| Compound | Space group | Theory | Volume [Å3/atom] |
|---|---|---|---|
| AlMoNiW₅ | Pmm2 | HSE06 | 14.8 |
| BBa₂Ge₂Ir₂ | C2/m | PBEsol | 22.6 |